compound  case  method  areal ballistic conductance for transport normal to the (001) plane [×10¹⁵ S/m²]  areal ballistic conductance for transport normal to the (110) plane [×10¹⁵ S/m²]  areal ballistic conductance for transport normal to the (111) plane [×10¹⁵ S/m²]
bcc Li  relaxed using the r2SCAN functional  LAK  0.775  0.769  0.793